DFT results

| crystal | symmetry | system | theory | remark | formation energy per atom [eV/atom] | measured |
|---|---|---|---|---|---|---|
| ordered Hf0.75Ti0.25O2 | Pm-3m | - | rev-vdW-DF2 | - | -3.53 | - |
| Ti2FeIr2CuGa2 | P-4m2 | - | GGA-PBEsol | - | -0.54 | - |
| WV2S6 | C2/m | - | rev-vdW-DF2 | - | -0.93 | - |
| Hf3WS6Se2 | C2/m | - | r2SCAN+rVV10 | - | -1.42 | - |
| ordered CdTe0.375Se0.625 | Cm | - | LDA | doubtful: it includes the strain energy of another functional's geometry | -0.30 | - |
| ordered ZnSe0.8Te0.2 | R3m | - | BEEF-vdW | doubtful: it includes the strain energy of another functional's geometry | -0.64 | - |
| CaB4O7 (calcium tetraborate) | Cmcm | - | GGA-PBEsol | - | -2.69 | CaB4O7 (P21/c): formation enthalpy -3360.3 kJ/mol (single crystal, 298 K) |
| CuGeS3 | P21/m | - | r2SCAN+rVV10 | - | -0.35 | - |
| Co2Al2Si | P-3m1 | - | r²SCAN | - | -0.47 | - |
| ordered Sn0.5Ge0.125Si0.375 | P3m1 | - | vdW-DF3-opt1 | doubtful: it includes the strain energy of another functional's geometry | 0.21 | - |
| SnGeAs4Te8 | C2/m | - | TM | doubtful: it includes the strain energy of another functional's geometry | -0.05 | - |
| Cu2Ag6In | Immm | - | BLYP | doubtful: it includes the strain energy of another functional's geometry | 0.13 | - |
| chalcopyrite BeCN2 | - | - | RPA@r2SCAN | - | -0.45 | - |
| ordered Y4FeIn0.5Ga2.5 | I4/mmm | - | r2SCAN+rVV10 | - | -0.45 | - |
| LiAgGa2Se4 | I-4 | - | r2SCAN+D3(BJ) | - | -0.79 | - |
| MgLaIrGe2 | F222 | F222 order | MACE-MPA-0 (machine-learned potential) | - | -0.67 | - |